DFT results

[GGA-PBEsol] NbRuO4 (niobium ruthenium oxide) (Cmmm, No. 65): θ_D from elastic constants = 526.2 K
[GGA-PBEsol] SrCu3 intermetallic (R-3m, No. 166): θ_D from elastic constants = 266.0 K